Simulation summary

With r²SCAN, we obtain for La17Sn6RuO36(1 -1 0) surface (P1) (remark: may be polar) a surface energy σ of 0.7 J/m². Calculations on CsSb2F7 (C2/c) with r²SCAN yield a compression modulus of 18 GPa. Calculations on ZrTa2C3(0 1 0) surface (Immm) with r²SCAN (remark: on (010), next to C and Ta) yield a kinetic barrier to dissociation of surface-bound H2 with the r2SCAN meta-GGA of 0.71 eV, a ΔE‡_diss from H2(g) (r²SCAN) of 0.553 eV, a r2SCAN final-state (FS) energy of H2 split into neighbouring adsorbates of 0.32 eV and a transition-state energy E_TS for dissociative adsorption of H2 (r²SCAN) of 0.55 eV. Calculations on HoSeBr (Pmmn) with G0W0 from r2SCAN, before the exciton (remark: 4f levels left out) yield a theoretical E_g (G0W0, no excitonic correction) of 4.07 eV.